DFT results

LiNi₂FeO₄ (lithium nickel iron oxide) [P2/c]
functional: r2SCAN+U
ΔH_f: -1.59 eV atom⁻¹

Sc₂Pt₂Ge (scandium platinum germanide) [P4/mbm]
functional: r²SCAN
density ρ: 10.11 g/cm3
energy relative to competing phases: 174 meV atom⁻¹
cohesion energy: 5.70 eV atom⁻¹
density of states at the Fermi level: 0.50 per eV per atom

Cs₂Ce(PO₄)₂ [P3̄m1]
functional: r²SCAN
density ρ: 3.73 g/cm3
energy relative to competing phases: -30 meV atom⁻¹
cohesion energy: 5.46 eV atom⁻¹

CsTa(BO₃)₂ [I4₁/amd]
functional: r²SCAN
ΔH_f: -2.71 eV atom⁻¹

Na₄Cu₂Hg₅S₈ (sodium copper mercury sulfide) [C2/m]
functional: r²SCAN
density ρ: 5.58 g/cm3
energy relative to competing phases: 60 meV atom⁻¹
cohesion energy: 2.56 eV atom⁻¹

LiFeRuO₄ (lithium iron ruthenium oxide) [Imma]
functional: r²SCAN
total magnetic moment per atom: 0.43 μ_B/atom

TaO₂Cl₂ [Cmmm]
functional: r2SCAN+rVV10
density ρ: 4.98 g/cm3
energy relative to competing phases: 30 meV atom⁻¹
cohesion energy: 5.50 eV atom⁻¹

TiTaTc [I4mm]
functional: r2SCAN+rVV10
computed E_g: 0.00 eV